Computed values

Nb2Fe2CoSi(113) surface (Cmcm, no. 63) by r²SCAN -> specific surface energy 2.69 J/m²
RbCoSe2 (C2/c, no. 15) by r²SCAN+rVV10 -> formation energy per atom -0.72 eV per atom
KCa2Au4 (I4/mmm, no. 139) by r²SCAN -> incompressibility 38 GPa
palmierite-type Sr3V2O8, along: 0 0 1 by r²SCAN -> ideal strength in tension 11.8 GPa, elongation at peak tensile stress 12 %
Sr2YS3 (C2/m, no. 12) by r²SCAN+rVV10 -> surface energy for the energetically favored orientation and termination 0.66 J/m²
Ba4ZnO5(010) surface (Imm2, no. 44) by r²SCAN -> specific surface energy 0.43 J/m²
Zr2N(101) surface (I41/amd, no. 141) by r²SCAN -> electron work function 2.85 eV
GaTaF6 (Ia-3) by r²SCAN -> formation energy per atom -3.06 eV per atom
Cs2HgBe11NiHf12Te12 (P1, no. 1) by r²SCAN+rVV10 -> V/N 24.0 Å³/atom
AlIrO4 (Cmmm) by HSE06 -> magnetic moment per atom 0.00 μB per atom
AlPO4 (P-421c, no. 114) by r²SCAN -> magnetic moment per atom 0.00 μB per atom
SnVO4(010) surface (Cmmm, no. 65) by PET-MAD -> non-dissociative H2O adsorption energy for structures optimised and evaluated with a machine-learning interatomic potential -1.22 eV
MgBe12C5N2 (I-4m2, no. 119) by r²SCAN+rVV10 -> mass per unit volume 2.55 g/cm³, E_hull (compound itself excluded from the hull) 25 meV/atom, cohesive energy 5.34 eV per atom
Ba2ZnO3 (C2/c, no. 15) by r²SCAN -> elongation of the equilibrium crystal habit 1.21, degree of flatness of the equilibrium particle shape 1.01, percentage of total facet area from the dominant form in the equilibrium morphology 21 %, area-averaged γ of the equilibrium crystal shape (ECS) 0.71 J/m², energy of formation for a particle 5 nanometres in size -2.356 eV per atom, sphericity (Wulff construction) 0.92
Sc4Ti15WN20 (P4/m, no. 83), compare: mixture by LDA against the same mixture relaxed again -> LDA decomposition energy (compound minus competing-phase mixture) 31 meV/atom
ThPd5Cd2(100) surface (P4/mmm, no. 123) by RPBE -> specific surface energy 1.02 J/m²
Sn3Ge (I-42d, no. 122) by r²SCAN -> V/N 32.0 Å³/atom
LiCuZnSiS4 (Pc, no. 7) by r²SCAN -> incompressibility 65 GPa
Li2Ru4Ga2Al3 (I4/mmm), (001) surface by r²SCAN+rVV10 -> specific surface energy 0.66 J/m²
Gd2Bi4O9 (I4/m, no. 87) by r²SCAN -> mass per unit volume 7.65 g/cm³, E_hull (compound itself excluded from the hull) 34 meV/atom, cohesive energy 4.95 eV per atom
Tl2ZrO3 (Cmcm) by HSEsol -> magnetic moment per atom 0.00 μB per atom
Rb4Hf2B7N7F12 (P3, no. 143) by PBE0 -> bandgap calculated with the PBE0 hybrid functional 6.29 eV
YRhTe (F-43m, no. 216) by r²SCAN+rVV10 -> incompressibility 110 GPa
BaLaSiO3N (Pnma) by r²SCAN -> mass per unit volume 5.88 g/cm³, E_hull (compound itself excluded from the hull) 32 meV/atom, cohesive energy 6.30 eV per atom